Computed values

[DFT-r2SCAN] rhenium (P63/mmc, no. 194), Cr replacing Re at the I2 fault, (0001) plane, (remark: this method missed its lab check): change in fault energy per 1% of sites, estimated for a dilute random solid solution = -9.4 mJ/m²